First-principles data

[DFT (PBEsol)] Rh3Sn (I4/mmm), (100) surface, 5.9 Å film: surface energy = 1.97 J m-2
[r2SCAN meta-GGA] Zr5Te6 (P-3m1), Mg substituting for Zr (site 1 of 4), 1 in 15: near-Fermi-level density of states (DOS, window half-width ≈ 0.4 eV) = 0.635 states/eV per atom
[r²SCAN+D3(BJ)] monoclinic VB₂F₈ (C2/m), neutral vacant F site (site 1 of 3), 33-site supercell: total spin magnetic moment of the cell = 10 μB, largest local magnetic moment (spin contribution) = 2.582 μB
[HSE06 hybrid DFT] trigonal CsAgPbF₆ (P312) (remark: doubtful): calculated widest band gap in the vicinity of the Fermi level = 3.481 eV